First-principles data

* clean TiN(100) surface, ordered monolayer of the sulfonic acid C12H26O3S (R-SO3H → RSO3* + ½ H2, R = dodecyl), 4.48 molecules per nm², 2 per cell: optB88-vdW on rev-vdW-DF2 geometries (remark: this kind of calculation missed its lab check; such changes were mostly too negative; noisy by about 0.05 eV) WF shift vs. uncoated substrate 0.77 eV
* the reaction Mo(CH2CHCH2)Cp(CO)2* → Mo(cyclo[CCHCHCHCH])(CH2CHCH2)(CO)2* + H* on Mo(110) precovered with 1.7 (Cp) per nm², 1.75 nm² cell: harmonic transition-state theory on optB88-vdW//rev-vdW-DF2 (remark: the same calculation in rev-vdW-DF2 missed its lab check on clean surfaces' barriers; may be too fast, as any rise to the separated fragments isn't counted) log10 γ (reaction probability per gas-phase collision with the surface, no blocking by the layer, 300 °C) 0.0
* helium–iron neutral-atom pair in isolation, lowest electronic state found, relative to the separate atoms: scalar-relativistic LDA (remark: not checked against measurements) pair potential V(r) at r = 1.2 Å 2.686 eV, pair potential V(r) at r = 1.3 Å 1.697 eV, pair potential V(r) at r = 1.4 Å 1.212 eV, pair potential V(r) at r = 1.5 Å 0.875 eV, pair potential V(r) at r = 1.6 Å 0.587 eV, pair potential V(r) at r = 1.8 Å 0.310 eV
* IGZO (#10), P substituting for O, Ga and Zn ordered in rows, charge +1, C1 but nearly Cs symmetry, local vibrational mode: the only one, mainly a stretch of O-P: PBEsol at r2SCAN's lattice (remark: its lab check passed, but had no case like this; the structure may be metastable in r2SCAN; may lie within the host's longitudinal optical band) harmonic vibrational wavenumber 706 cm⁻¹
* hcp-Ru STGB (11-21)[1-100] with Cl solute, most stable site, one solute atom per 0.84 nm²: r2SCAN shortest Cl-Ru distance from the solute 2.32 Å, Bader charge of solute Cl -0.51 e, Voronoi volume VV of solute Cl 14.0 Å^3
* monoclinic hafnia (#14), Ir substituting for Hf, net spin 0 μB at charge +1 and 1 μB at charge 0: r2SCAN + one-dimensional multiphonon theory with HSE06 coupling (remark: the spin is unsure; a lower electronic state was found; the host also self-traps holes; such values missed their lab check badly, and real capture can be far faster) direct multiphonon hole capture cross-section at 300 K, charge state 0 5.6e-16 cm²
* Ruddlesden-Popper-type Sr3Ti2O7 with zirconium substituting for 2 of the titanium atoms in 2 formula units, lowest arrangement found, stress-free, space group P21, the ideal Ruddlesden-Popper cell's axes a ≤ b: LDA (remark: not checked against measurements; functionals disagree on whether it's polar; the cell is polar, so this may be a frozen ferroelectric's response; includes local shifts around the defects) ionic polarisation using formal charges 1.2 μC/cm2
* e + SnF2(OH)2 → OH + SnF2(OH)+ + 2e (dissociative ionization, gas phase): PBE0-D3(BJ)//ωB97X-D3(BJ) (remark: not checked against measurements) thermodynamic threshold (T = 0 K) 12.93 eV
* sinoite (disilicon dinitride oxide), missing O atom, in its lowest form at each charge: r2SCAN (remark: not checked against measurements) (1-/0) acceptor level above the valence band 5.02 eV, dε(0/-1)/dP, referenced to the VBM 30 meV/GPa, pressure coefficient of the (0/-1) transition level relative to the conduction band, as depth below the CBM 36 meV/GPa
* non-crystalline Si3N4 with 4.3 surface NH2 and 4.3 surface NH per square nanometer, reaction [C5H7O2]* + RuCpEt(CO)2 → [C5H7O2]Ru(C5H5)Et(CO)* + CO (RuCpEt(CO)2 = dicarbonyl(cyclopentadienyl)(ethyl)ruthenium) at a full inhibitor layer of acetylacetone (enol) (bound by Hacac + NH2* → C5H7O2* + NH3; 3.4 per nm²), 1.16 nm² cell, gas at 10 Pa: transition-state theory on HSE06-D3(BJ)//r2SCAN+rVV10 (remark: not checked against measurements; an unconfirmed saddle; its edge-sharing tetrahedra may be unusually reactive; one patch of a glass that a learned potential made; the slab has a lower form; with estimated vibrations) log10 of the net turnover frequency in s⁻¹ at 150 °C, neglecting competing reactions -24.2, log10 of the net turnover frequency in s⁻¹ at 250 °C, neglecting competing reactions -20.1, log10 of the net turnover frequency in s⁻¹ at 350 °C, neglecting competing reactions -17.3
* short-circuited metal-ferroelectric-metal capacitor of P4mm BaTiO3(001) with SrO-terminated SrRuO3(001) as the metal, 17 cation planes thick, ending in TiO2, at -0.6% biaxial strain, cubic perovskite SrRuO3 strained to fit the film, abrupt single-domain model, planes counted from the interface that the polarization points away from: r2SCAN+rVV10 (remark: not checked against measurements) average cation Bader charge in cation layer 1 2.30 e, average cation Bader charge in cation layer 2 1.56 e, average cation Bader charge in cation layer 3 2.30 e, average cation Bader charge in cation layer 4 1.56 e, average cation Bader charge in cation layer 5 2.30 e, average cation Bader charge in cation layer 6 1.56 e
* 4H-silicon carbide, Na substituting for Si, 4H polytype, quasi-cubic (k) Si site, neutral, 3 unpaired electrons, 1e20 defects/cm³: r2SCAN + T-matrix and Boltzmann transport (remark: this method missed its lab check; leaves out scattering by the defect's spin or reorientation; the change in the bonds probably reaches beyond the atoms calculated) phonon thermal conductivity normal to the c-axis at 300 K 186 W/m-K, κL ∥ c at 300 K 162 W/m-K
* one Bi adatom on unsupported monolayer 1H-MoS2 with both S sites of one vertical column occupied by O, where it lands, in a periodic sheet of 81 atoms: HSE06+rVV10 on r2SCAN+rVV10 geometries ε_HOMO relative to E_vac on the atom's side -5.33 eV, lowest unoccupied level relative to vacuum on the atom side -4.32 eV
* helium–hafnium neutral-atom pair in isolation, lowest electronic state found, relative to the separate atoms: scalar-relativistic r2SCAN (remark: not checked against measurements) pair potential V(r) at r = 0.35 Å 656.4 eV, pair potential V(r) at r = 0.4 Å 463.8 eV, pair potential V(r) at r = 0.45 Å 334.8 eV, pair potential V(r) at r = 0.5 Å 245.5 eV
* Σ13 (320)[001] symmetric tilt grain boundary in diamond-cubic Si: HSE06 (remark: not checked against measurements) grain boundary energy per unit area 0.641 J/m2
* wurtzite ZnO doped with Na on 4.17% of cation sites and charge-compensated by vacancies on 2.08% of the O sites, stress-free, one quasi-random Zn46Na2O47 cell, single domain: r2SCAN+rVV10 (remark: not checked against measurements) stiffness tensor element c11 192 GPa, stiffness tensor element c12 122 GPa, stiffness tensor element c13 107 GPa, stiffness tensor element c33 194 GPa, stiffness tensor element c44 33 GPa
* bcc-Mo(110)/TaN/bcc-Mo(110) with a roughly 20 Å melt-quenched TaN layer, the lowest in energy of 3 small samples, listed from the bottom up, close-packed rows parallel: r2SCAN + Landauer transport (remark: this method missed its lab check on sharp joins of pure metals; a learned potential made the glass) areal resistance 8.51 fΩ m², 1 − T̄ (T̄ = mean electron transmission probability) 90.8 %, specific Landauer conductance (per unit area) 0.1067 ×10¹⁵ S/m²
* amorphous InGaZnO_x (In/Ga/Zn molar ratio 1/3/2), Ga atom (neighbours O at 1.89, 1.90, 1.98 and 2.08 Å; H at 1.83 Å; nearest metal Zn at 2.87 Å; 1.76 Å from the defect) at an O vacancy holding one H (charge -1; as H on metal; the missing O was bonded to 2 In and 1 Ga; nearest metals Ga at 1.8 Å, In at 1.8 Å, In at 2.0 Å, Ga at 3.2 Å and Ga at 3.2 Å): LAK ΔSCF on r2SCAN geometries (remark: not checked against measurements; a learned potential made the glass; it may ionize in a larger cell; metals trap two of the electrons, and in HSE06 such forms are almost never as stable as charge +1; without the cell's charged background, about 0.2 eV higher per unit of positive charge) ΔBE(Ga 2p) relative to the Ga mean in the defect-free film -0.03 eV
* alpha-quartz SiO2 (P3221), Ga on Si's site next to interstitial H, net spin 1 μB at charge -1 and 0 μB at charge -2, in a metastable form at charge -2: HSE06 (remark: it has rearranged away from the named sites; one charge is never the lowest (negative U); the pair isn't bound at some charges; such barriers missed their lab check, and real ones can be far lower) classical barrier for electron capture at charge state -1 (configuration-coordinate diagram) 0.19 eV, Marcus barrier for conduction-band electron capture by the -1 charge state 0.10 eV, Eb (Marcus), hole capture, q = -2 2.36 eV
* amorphous Al2O3 with 7.2 OH per nm², carrying the product of O-H* + Mo(NtBu)2(NMe2)2 → O-Mo(NtBu)2(NMe2)* + HNMe2, reaction Mo(NtBu)2(NMe2)* + H2 → MoH(NtBu)(NHtBu)(NMe2)*, 2.22 nm² cell: ωB97M-V//r2SCAN+rVV10 (remark: not checked against measurements; one patch of a glass that a learned potential made; the precursor's own reaction is doubtful; the slab has a lower form) Ea from the adsorbed state 1.82 eV, apparent activation energy relative to the separated reactants 1.73 eV, ΔE_rxn (separated reactants → adsorbed products) -0.03 eV
* the fourth intermediate in the aqueous cleavage of the Si-N bond of Si(NHSiH3)(NH2)2-NHSiH3 (a cluster model of silicon nitride) by water (helped by H3PO4), 3 further explicit waters, etchant at 1 mol/L, associative path; at this point: adduct: ωB97M-V/SMD//B3LYP-D4 Wiberg bond index of the Si–N bond to the leaving group 0.48, q_IAO(central Si) 1.74 e, net atomic charge of the leaving N from IAO population analysis -0.94 e, bond order (Wiberg) of the new Si–O linkage 0.75
* tantalum nitride (#225), C randomly substituted for N, 12.0 per 100 lattice sites, or 24% of the N sites: LDA on PBEsol geometries (remark: the perfect host distorts too) density of states at the Fermi level 0.32 states/(eV atom)
* A-type lanthana, N in an interstitial position: DD-RSH-CAM (remark: a lower state may be missing; r2SCAN misplaces the host's 4f levels; a charge may not be stable; the host's gap may be too wide; this method missed its lab check) (0/1+) donor level above the valence band 3.17 eV, (0/1+) donor level below the conduction band 3.11 eV, (1-/0) acceptor level above the valence band 3.39 eV, (1-/0) acceptor level below the conduction band 2.90 eV
* the Σ17 (410)[001] symmetric tilt grain boundary in bcc W: LAK + Landauer transport (remark: the same calculation in r2SCAN missed its lab check) areal resistance 1.28 fΩ m², 1 − T̄ (T̄ = mean electron transmission probability) 49.6 %, specific Landauer conductance (per unit area) 0.3891 ×10¹⁵ S/m²
* the gas-phase silylation TiF4 + SiH2Cl2 → Ti(SiHCl2)F3 + HF: CCSD(T)//ωB97X-D3(BJ) (remark: not checked against measurements; its basis overbinds saddles with such heavy atoms, so the barrier is probably too low) enthalpy of the singlet transition state relative to the separated reactants at 298 K 218.3 kJ mol⁻¹
* tetragonal (P42/nmc) HfO2 with Zr on 50% of the cation sites, stress-free, one quasi-random Hf16Zr16O64 cell: r2SCAN+rVV10 mean net Bader charge of Zr 2.70 e, mean net Bader charge of Hf 2.74 e, mean net Bader charge of O -1.36 e
* H_O (one H on an O site) in amorphous In-Ga-Zn oxide with In:Ga:Zn = 1:1:2, mean over sites: HSE06 (relaxed in HSE06) (remark: a learned potential made the glass; not checked against measurements; leaves out levels buried in the valence band, so may be too shallow; some of its traps are shallow in r2SCAN, and may ionise in a larger cell) filled Kohn-Sham defect level relative to the conduction band minimum, charge -1 -0.98 eV
* S substituting for Al at the coincidence interface of NiAl(110) with bcc Ta(110), substituting on the most compressed Al site, one solute atom per 0.70 nm², matched at 2:3 surface cells, rotated by 0°, Ta strained by 0.1% and 0.1%: r2SCAN (remark: not checked against measurements; an idealized interface, with no sites tried inside the Ta) segregation energy from substitutional solution in the NiAl bulk (negative when the solute is bound) -0.10 eV
* surface reaction MoF2(ads) + H(ads) → MoF(ads) + HF(ads) on Si-terminated hexagonal MoSi2(10-11): rev-vdW-DF2 (remark: the saddle is only one stage's, and another may be higher; DFT didn't follow the whole path) Mo-F bond length in the transition state (breaking bond) 2.95 Å, r(F···H) of the newly forming bond in the transition structure 0.95 Å, imaginary frequency of the transition state (magnitude, rigid slab) 49 cm⁻¹, net charge on the adsorbate at the saddle point (Bader partitioning) 0.12 e, ZPE correction to the forward barrier 0.04 eV
* fcc-Ag0.833Mg0.167 random alloy: r2SCAN mean Bader charge per Ag atom -0.31 e, mean Bader charge per Mg atom 1.54 e
* CaCu5-type LaCu5, r2SCAN structure: HSE06 (ρ₀λ)_a, constant mean free path 14.2 ×10⁻¹⁶ Ω m², resistivity–mean free path product for transport along c, constant-λ approximation 6.44 ×10⁻¹⁶ Ω m², product of bulk resistivity and electron mean free path ρ0λ (constant λ, conductivity averaged over directions) 10.1 ×10⁻¹⁶ Ω m²
* gas-phase dissociative ionization e⁻ + Zn(OiPr)2 → Zn(OiPr)⁺ + OiPr + 2 e⁻: B2GP-PLYP-D3(BJ)//ωB97X-D3(BJ) (remark: not checked against measurements) thermodynamic threshold (T = 0 K) 11.76 eV